DFT results

1. ZnCN2 [I-42d]: r2SCAN lowest optical phonon frequency at Γ (imaginary shown as negative) 57.33 1/cm, orientationally averaged electronic relative permittivity ε_r,∞ 3.467, static refractive index n(0) averaged over directions 1.862, birefringence (n_e − n_o) 0.445
2. trigonal Zn3MgSe2Te2 [#156], (0001)-plane biaxial strain: -1.2%: vdW-DF2 lowest optical phonon frequency at Γ (imaginary shown as negative) 34.70 1/cm
3. trigonal ScRbGeCl6 [#149], (10-10)-plane biaxial strain: -0.75%: MACE-MPA-0 (machine-learned potential) lowest optical phonon frequency at Γ (imaginary shown as negative) -25.69 1/cm
4. monoclinic ZnN6 [#5]: r2SCAN lowest optical phonon frequency at Γ (imaginary shown as negative) 54.67 1/cm
5. tetragonal Al4GaP2As3 [#119]: LDA lowest optical phonon frequency at Γ (imaginary shown as negative) 72.51 1/cm
6. W2ZnO4 [Fd-3m]: PBEsol lowest optical phonon frequency at Γ (imaginary shown as negative) -343.6 1/cm
7. SrAgLiGe2 [I-4m2]: PET-OMat-S (machine-learned potential) lowest optical phonon frequency at Γ (imaginary shown as negative) 87.42 1/cm
8. tetragonal Al2GaSb3 [#119]: PBEsol lowest optical phonon frequency at Γ (imaginary shown as negative) 55.05 1/cm, direction-averaged lattice contribution to the thermal conductivity at room temperature 31.17 W/m-K, phonon thermal conductivity κ_ph in the plane normal to c at room temperature 32.37 W/m-K, isotropic average of the lattice thermal conductivity tensor at room temperature in the absence of isotopic disorder 31.77 W/m-K
9. orthorhombic Nb4CN [#65], using the Hf4CN cell parameters: r2SCAN lowest optical phonon frequency at Γ (imaginary shown as negative) -43.62 1/cm
10. tetragonal Pd5CuTi2 [#139], (001)-plane biaxial strain: -2.4%: PBEsol lowest optical phonon frequency at Γ (imaginary shown as negative) 84.59 1/cm
11. antifluorite Mg2Si, (111)-plane biaxial strain: +1%: PBEsol lowest optical phonon frequency at Γ (imaginary shown as negative) 254.5 1/cm
12. monoclinic Cu2TaTi [#10]: PET-MAD-S 1.6 (machine-learned potential) lowest optical phonon frequency at Γ (imaginary shown as negative) 59.02 1/cm
13. fluorite-type SrBr2: r2SCAN lowest optical phonon frequency at Γ (imaginary shown as negative) 104.8 1/cm, direction-averaged lattice contribution to the thermal conductivity at room temperature 1.518 W/m-K, isotropic average of the lattice thermal conductivity tensor at room temperature in the absence of isotopic disorder 1.520 W/m-K
14. tetragonal Sn2ZnMgAs4 [#82]: PBEsol lowest optical phonon frequency at Γ (imaginary shown as negative) 56.26 1/cm
15. orthorhombic Zn4CdSe3Te2 [#44]: r2SCAN lowest optical phonon frequency at Γ (imaginary shown as negative) 36.12 1/cm, direction-averaged lattice contribution to the thermal conductivity at room temperature 6.049 W/m-K, isotropic average of the lattice thermal conductivity tensor at room temperature in the absence of isotopic disorder 6.224 W/m-K
16. trigonal Bi2SrS6 [#162], under uniaxial strain of -1% in the [1-100] direction: PBEsol lowest optical phonon frequency at Γ (imaginary shown as negative) -25.69 1/cm
17. In4BAs2PSb2 [Cm], -0.8% biaxial strain in the (001) plane: MACE-MPA-0 (machine-learned potential) lowest optical phonon frequency at Γ (imaginary shown as negative) 45.72 1/cm
18. tetragonal Cu2ScLaO2Te2 [#99]: PBEsol lowest optical phonon frequency at Γ (imaginary shown as negative) 42.57 1/cm
19. trigonal HgO [#154], under uniaxial strain of +0.8% in the [0001] direction: r2SCAN+D3(BJ) lowest optical phonon frequency at Γ (imaginary shown as negative) 38.88 1/cm
20. MgZnSeS [P1]: PBEsol lowest optical phonon frequency at Γ (imaginary shown as negative) 54.03 1/cm
21. LiAgTe [P-6m2]: vdW-DF3-opt2 lowest optical phonon frequency at Γ (imaginary shown as negative) -60.36 1/cm
22. orthorhombic Al2InP2As [#44]: r2SCAN lowest optical phonon frequency at Γ (imaginary shown as negative) 86.64 1/cm, direction-averaged lattice contribution to the thermal conductivity at room temperature 28.97 W/m-K, isotropic average of the lattice thermal conductivity tensor at room temperature in the absence of isotopic disorder 29.02 W/m-K
23. tetragonal TiZr2Mg [#123]: PET-MAD-S 1.6 (machine-learned potential) lowest optical phonon frequency at Γ (imaginary shown as negative) 98.84 1/cm
24. trigonal Al4In2P3As3 [#156], +2% (0001) biaxial strain, out-of-plane dimension fixed: PET-OMAD-S (machine-learned potential) lowest optical phonon frequency at Γ (imaginary shown as negative) 35.90 1/cm